Simulation summary

According to r²SCAN, Ag5ZnIn in P4/mmm has a color coordinate L* of 95, an a* of -6, a b* of 14 and a C* (CIELAB color) of 15. At the r²SCAN level, BaPd2P4 in I4/mmm shows a color coordinate L* of 67, an a* of -2, a b* of 11 and a C* (CIELAB color) of 11. According to r2SCAN+rVV10, lanthanum monoxide (LaO) in P63/m has a color coordinate L* of 71, an a* of -3, a b* of 24 and a C* (CIELAB color) of 24. According to r²SCAN, Au3GaSn in C2/m has a color coordinate L* of 89, an a* of 0.00, a b* of 0.00 and a C* (CIELAB color) of 0.00. At the r²SCAN level, MoPd6Ag in P4/mmm shows a color coordinate L* of 86, an a* of 1, a b* of 1 and a C* (CIELAB color) of 1. According to r²SCAN, NbVMo in I4mm has a color coordinate L* of 83, an a* of -1, a b* of 2 and a C* (CIELAB color) of 2. At the r²SCAN level, Y2Ni6SiB in R-3m shows a color coordinate L* of 78, an a* of 4, a b* of 4 and a C* (CIELAB color) of 6. According to r²SCAN, Sc2AgIn in P4/mmm has a color coordinate L* of 75, an a* of 1, a b* of 6 and a C* (CIELAB color) of 6. At the r²SCAN level, Sc6CoAl2 in P-62m shows a color coordinate L* of 74, an a* of 3, a b* of 1 and a C* (CIELAB color) of 3. According to r²SCAN, La3Pd2Zn9 in Immm has a color coordinate L* of 82, an a* of 0.00, a b* of 1 and a C* (CIELAB color) of 1. At the r2SCAN+U level, MnCr2IrO8 in Cmmm shows a color coordinate L* of 58, an a* of 2, a b* of 1 and a C* (CIELAB color) of 3. At the r²SCAN level, Y4RhSe2S in P2/m shows a color coordinate L* of 63, an a* of -8, a b* of -4 and a C* (CIELAB color) of 9.